Simulation summary

Q: What does a collision-limit estimate on r2SCAN-D4//PBE0-D3(BJ) give for the gas-phase reaction Hf(iBu)(OMe)3 → Hf(OMe)3 + iBu (remark: not checked against measurements)?
A: The log10 of an upper bound on the high-pressure rate constant in s⁻¹ (200 °C) is -10.1, the log10 of an upper bound on the high-pressure rate constant in s⁻¹ (300 °C) is -4.6 and the log10 of an upper bound on the high-pressure rate constant in s⁻¹ (400 °C) is -0.8.

Q: What does a collision-limit estimate on r2SCAN-D4//PBE0-D3(BJ) give for the gas-phase reaction Zr(nPr)(OMe)3 → Zr(OMe)3 + nPr (remark: not checked against measurements)?
A: The log10 of an upper bound on the high-pressure rate constant in s⁻¹ (400 °C) is 0.3.

Task: estimate the result of a collision-limit estimate on r2SCAN-D4//PBE0-D3(BJ) for the gas-phase reaction Rh(Me-amd)(C2H4)2 → Rh(Me-amd)(C2H4) + C2H4 (Me-amd: N,N'-dimethylacetamidinato) (remark: not checked against measurements).
Answer: log10 of an upper bound on the high-pressure rate constant in s⁻¹ (200 °C) -0.5 and log10 of an upper bound on the high-pressure rate constant in s⁻¹ (300 °C) 2.8

Q: What does a collision-limit estimate on ωB97M(2)//PBE0-D3(BJ) give for the gas-phase reaction TiCpI3 → TiCpI2 + I (remark: not checked against measurements)?
A: The log10 of an upper bound on the high-pressure rate constant in s⁻¹ (200 °C) is -9.1, the log10 of an upper bound on the high-pressure rate constant in s⁻¹ (300 °C) is -4.5 and the log10 of an upper bound on the high-pressure rate constant in s⁻¹ (400 °C) is -1.3.

Q: What does a collision-limit estimate on ωB97M(2)//PBE0-D3(BJ) give for the gas-phase reaction Cr(PF3)4 → Cr(PF3)3 + PF3 (remark: not checked against measurements; far from the other functionals; a ground state's spin is unsure)?
A: The log10 of an upper bound on the high-pressure rate constant in s⁻¹ (300 °C) is -0.2.

Q: What does a collision-limit estimate on PBE0-D3(BJ) give for the gas-phase reaction Y(OMe)3 → Y(OMe)2 + OMe (remark: not checked against measurements)?
A: The log10 of an upper bound on the high-pressure rate constant in s⁻¹ (200 °C) is -29.6, the log10 of an upper bound on the high-pressure rate constant in s⁻¹ (300 °C) is -21.2 and the log10 of an upper bound on the high-pressure rate constant in s⁻¹ (400 °C) is -15.3.

Task: estimate the result of a collision-limit estimate on ωB97M-V//PBE0-D3(BJ) for the gas-phase reaction [Ca(OMe)2]2 → 2 Ca(OMe)2 (remark: not checked against measurements).
Answer: log10 of an upper bound on the high-pressure rate constant in s⁻¹ (200 °C) -7.1, log10 of an upper bound on the high-pressure rate constant in s⁻¹ (300 °C) -2.6 and log10 of an upper bound on the high-pressure rate constant in s⁻¹ (400 °C) 0.6

Q: What does a collision-limit estimate on r2SCAN-D4//PBE0-D3(BJ) give for the gas-phase reaction [ZnMeI]2 → 2 ZnMeI (remark: not checked against measurements)?
A: The log10 of an upper bound on the high-pressure rate constant in s⁻¹ (200 °C) is 10.3, the log10 of an upper bound on the high-pressure rate constant in s⁻¹ (300 °C) is 11.4 and the log10 of an upper bound on the high-pressure rate constant in s⁻¹ (400 °C) is 12.2.

Task: estimate the result of a collision-limit estimate on ωB97M-V//PBE0-D3(BJ) for the gas-phase reaction InMeCl2 → InMeCl + Cl (remark: not checked against measurements).
Answer: log10 of an upper bound on the high-pressure rate constant in s⁻¹ (200 °C) -26.0, log10 of an upper bound on the high-pressure rate constant in s⁻¹ (300 °C) -18.5 and log10 of an upper bound on the high-pressure rate constant in s⁻¹ (400 °C) -13.3

Task: estimate the result of a collision-limit estimate on ωB97M(2)//PBE0-D3(BJ) for the gas-phase reaction Ti(tBu)(OMe)3 → Ti(OMe)3 + tBu (remark: not checked against measurements).
Answer: log10 of an upper bound on the high-pressure rate constant in s⁻¹ (200 °C) -2.4, log10 of an upper bound on the high-pressure rate constant in s⁻¹ (300 °C) 1.7 and log10 of an upper bound on the high-pressure rate constant in s⁻¹ (400 °C) 4.5

Q: What does a collision-limit estimate on r2SCAN-D4//PBE0-D3(BJ) give for the gas-phase reaction [Ti(CF3)4]2 → 2 Ti(CF3)4 (remark: not checked against measurements; the functionals disagree widely; a species has a lower, rearranged form)?
A: The log10 of an upper bound on the high-pressure rate constant in s⁻¹ (200 °C) is 1.1, the log10 of an upper bound on the high-pressure rate constant in s⁻¹ (300 °C) is 4.6 and the log10 of an upper bound on the high-pressure rate constant in s⁻¹ (400 °C) is 7.0.

Task: estimate the result of a collision-limit estimate on CCSD(T)//PBE0-D3(BJ) for the gas-phase reaction Cu(allyl) → Cu + allyl (remark: not checked against measurements; the program warned about an electronic state).
Answer: log10 of an upper bound on the high-pressure rate constant in s⁻¹ (200 °C) -5.3, log10 of an upper bound on the high-pressure rate constant in s⁻¹ (300 °C) -1.6 and log10 of an upper bound on the high-pressure rate constant in s⁻¹ (400 °C) 0.9